Computed values

Within DFT-HSE06, a neutral missing H atom in α-sodium aluminum hydride (relative to the pure elements, supercell of 60 atoms) (remark: doubtful: it includes the strain energy of another functional's geometry) is found to have a formation energy of 1.4 eV.
Within PET-OMAD-S (machine-learned potential), a neutral missing Si atom (site 1 of 3) in Si₇C in I4̄2m (Si-rich environment, 32 atoms per supercell) is found to have a formation energy of 3.1 eV.
Within DFT-HSE06, a neutral Sb-on-As antisite (site 5 of 6) in In8PAs6Sb in Cm (32-atom cell, from the pure elements) (remark: doubtful: it includes the strain energy of another functional's geometry) is found to have a formation energy of 0.4 eV.
Within DFT-HSE06, a neutral missing Si atom (site 2 of 2) in NiV₁₂Si₃ in Pmmm (relative to the pure elements, supercell of 32 atoms) (remark: doubtful: it includes the strain energy of another functional's geometry) is found to have a formation energy of 5.0 eV.
Neutral interstitial F in Y₂MgS₄ in Cmc2₁ (relative to the pure elements, supercell of 42 atoms) was studied in DFT-HSE06 (remark: doubtful: it includes the strain energy of another functional's geometry), where its formation energy equals -1.4 eV.
Within BEEF-vdW, a neutral P-on-Al antisite (site 4 of 5) in Al₅InP₃Sb₃ in P3m1 (relative to the pure elements, supercell of 48 atoms) (remark: doubtful) is found to have a formation energy of 1.9 eV.
A neutral missing W atom (site 3 of 6) in ordered Ta₀.₅Nb₀.₅W₇ in Cmmm (relative to the pure elements, supercell of 32 atoms) was studied in r2SCAN+SOC (remark: doubtful: it includes the strain energy of another functional's geometry), where its formation energy equals 3.8 eV.
Neutral interstitial H in Al₃Cu₄ in R3̄ (Al-rich environment, 28 atoms per supercell) was studied in mBEEF (remark: doubtful: it includes the strain energy of another functional's geometry), where its formation energy equals 1.4 eV.